Computed values

Calculations on the (111) facet of intermetallic PuRh3 (Pm-3m, No. 221) (thickness t = 6.8 Å) with MACE-MPA-0 (machine-learned potential) yield a surface energy per unit area of 1.5 J/m².
With r2SCAN-L, we obtain for a neutral W vacancy (next to 1 Mo, 3 Nb and 4 W) in Nb2W3Mo2 (R-3m) (28-atom cell) an electronic density of states near the Fermi level (within about 0.4 eV) of 0.620 states/eV per atom.
With PBEsol, we obtain for hafnium tantalum gallium silicide (Hf4Ta4Ga3Si) (P2, No. 3) a ΔE_f of -0.5 eV atom⁻¹.
Calculations on the (110) facet of intermetallic Zr4FeGa (P4/mcc, No. 124) (thickness t = 9.1 Å) with PBEsol yield a surface energy per unit area of 1.7 J/m².